* V_O–2H complex in amorphous InGaZnO$_4$ (quench rate 3 K/ps), E$_F$ at the conduction band edge, referenced to half the total energies of O$_2$ and H$_2$: HSE06 (relaxed in HSE06) (remark: a learned potential made the glass; not checked against measurements) standard deviation of the site-dependent formation energy for the charge state q = +2 0.45 eV, standard deviation of the site-dependent formation energy for the charge state q = 0 0.47 eV